Computed values

## a-P0.7Ti0.3O2.35/4H-SiC
dielectric-dependent PBE0 results
remark: a learned potential made the glass
computed band gap of the dielectric: 6.187 eV

## a-B0.9Be0.1O1.45/GaN
r2SCAN results
remark: a learned potential made the glass
mass density of the insulator: 1.626 g/cm3
insulator ε∞: 2.007

## epitaxial SrF2/Si(111) interface
r²SCAN+rVV10 results
remark: an idealized interface; not checked against measurements
inverse interface capacitance (electronic and ionic response): 5.9 m²/F
extra SiO₂-equivalent thickness with electronic and lattice screening: 2.0 Å

## a-GaO1.29N0.14/WS2 monolayer
r²SCAN with hybrid band edges results
remark: a learned potential made the glass; this method failed its lab check
electron barrier from WS2 into GaO1.29N0.14: -0.213 eV
hole barrier from WS2 into GaO1.29N0.14: 2.412 eV

## a-Sc0.6La0.4O1.5/4H-SiC
r2SCAN results
remark: a learned potential made the glass
mass density of the insulator: 4.844 g/cm3
insulator ε∞: 4.187

## a-Ho0.8Ta0.2O1.7/Si
dielectric-dependent PBE0 results
remark: a learned potential made the glass; this method failed its lab check; 4f levels left out
computed band gap of the dielectric: 5.862 eV

## FeAl3Si2(100)/monoclinic ZrO2(110) interface
r²SCAN+rVV10 results
remark: this method failed a lab check: work of separation
ideal work of separation (W_sep): 1.56 J/m^2

## Fm-3m PtIn2(110) on F-43m BeSe(110)
r²SCAN+rVV10 results
remark: this method failed a lab check: work of separation
ideal work of separation (W_sep): 0.48 J/m^2

## SiO2(101) (P41212)/SeO2(100) interface
r²SCAN+rVV10 results
ideal work of separation (W_sep): 2.11 J/m^2
smallest cross-interface atomic separation: 1.66 Å
interface dipole: 0.76 eV

## film of YCuS2(101) on SnO(001)
r²SCAN+rVV10 with HSE06 band edges results
hole barrier from YCuS2 into SnO: -1.26 eV
electron barrier from SnO into YCuS2: 1.14 eV

## Th(111)/Ba2TiO4(010) interface
r²SCAN+rVV10 results
smallest cross-interface atomic separation: 2.34 Å
interface dipole: 2.69 eV

## TiC(100)/BaTe(100) interface
r²SCAN+rVV10 results
remark: this method failed a lab check: work of separation
ideal work of separation (W_sep): 0.57 J/m^2

## WSi2(110)–WSi2N4 monolayer interface
r²SCAN+rVV10 with HSE06 band edges results
remark: this method failed a lab check: a barrier's change between two contacts, against spectra
electron injection barrier: 1.018 eV
hole injection barrier: 1.676 eV

## film of AlGaAs2(100) [zincblende (110)] on ZnSiAs2(110)
r²SCAN+rVV10 results
remark: not checked against measurements
hole barrier from AlGaAs2 into ZnSiAs2: -0.13 eV
electron barrier from ZnSiAs2 into AlGaAs2: -0.09 eV

## Ir(111)–WSi2N4 monolayer interface
r²SCAN+rVV10 results
work of adhesion W_adh for rigid separation: 0.501 J/m^2
interlayer spacing at the contact: 3.27 Å
contact work function: 5.589 eV
vacuum-level shift ΔE_vac upon sheet adsorption: -0.926 eV

## Co(0001)/Mo2C(111) (ζ-Fe2N type) interface
r²SCAN+rVV10 results
metal–substrate distance: 1.11 Å

## film of NbB2 on AlGaN2(000-1)
r2SCAN results
interface energy E_int: 0.27 J/m^2

## CuAl(001)/monoclinic Ga2O3(100) interface
r²SCAN+rVV10 results
remark: this method failed a lab check: work of separation
ideal work of separation (W_sep): 1.31 J/m^2

## Fd-3m LiGa(110) on Ia-3 Mg3P2(110)
r²SCAN+rVV10 results
smallest cross-interface atomic separation: 2.45 Å
interface dipole: 0.46 eV

## F-43m CdTe(100) on I4/mmm Ba2ZrO4(001)
r²SCAN+rVV10 with HSE06 band edges results
hole barrier from CdTe into Ba2ZrO4: 1.72 eV
electron barrier from Ba2ZrO4 into CdTe: -1.60 eV

## Sc2C(0001)/NbP(101) interface
r²SCAN+rVV10 results
ideal work of separation (W_sep): 4.19 J/m^2
smallest cross-interface atomic separation: 2.51 Å
ΔΦ (Sc2C relative to NbP): -1.33 eV

## Pt(111)/MnS(100) interface
r²SCAN+rVV10 results
remark: this method failed a lab check: work of separation
ideal work of separation (W_sep): 1.78 J/m^2

## film of Hf on InGaP2(001)
r2SCAN results
interface energy E_int: -1.57 J/m^2

## Al0.125Ga0.875As0.625P0.375/GaAsP (25% P) interface (substrate: GaAs(110))
HSE06+SOC results
electron barrier from Al0.125Ga0.875As0.625P0.375 into GaAs0.75P0.25: -0.095 eV
hole barrier from Al0.125Ga0.875As0.625P0.375 into GaAs0.75P0.25: -0.113 eV
computed band gap Eg of Al0.125Ga0.875As0.625P0.375: 1.676 eV
computed band gap Eg of GaAs0.75P0.25: 1.468 eV

## film of Pd3B on AlGaN2(10-10)
r²SCAN with HSE06 band edges results
remark: this method failed its lab check
electron injection barrier: 2.19 eV
hole injection barrier: 1.99 eV

## Fm-3m NiSi2(111) on P63mc ZnO(0001)A
r²SCAN+rVV10 with HSE06 band edges results
remark: this method failed a lab check: a barrier's change between two metals on one substrate
electron injection barrier: -0.24 eV
hole injection barrier: 2.76 eV

## KPrO2(0001)/La2O2Te(101) interface
r²SCAN+rVV10 results
ideal work of separation (W_sep): 1.06 J/m^2
smallest cross-interface atomic separation: 2.49 Å
interface dipole: -2.94 eV

## film of ZrNi2Ga on InAlAs2(110)
r2SCAN results
interface energy E_int: 0.47 J/m^2

## fcc Co(100)/Ti9Se2(010) interface
r²SCAN+rVV10 results
ideal work of separation (W_sep): 3.21 J/m^2
smallest cross-interface atomic separation: 2.42 Å

## β-Ga2O3/β-AlGaO3 interface (substrate: β-AlGaO3(−201))
a dielectric-dependent hybrid+SOC results
remark: this method failed a lab check: barrier for holes
hole barrier from β-Ga2O3 into β-AlGaO3: 0.221 eV

## BaAg5(0001)/Sr4As2O(001) interface
r²SCAN+rVV10 results
smallest cross-interface atomic separation: 2.72 Å
interface dipole: 1.86 eV

## Zn in place of Ge or Si at the interface of Ge on Si(111), 1.95×10¹⁴ per cm²
r2SCAN results
relative energy (Ge site in the 2nd Ge atomic layer vs. main interface site): 0.00 eV
energy with respect to the main interfacial site when replacing Ge in the germanium interior: -0.10 eV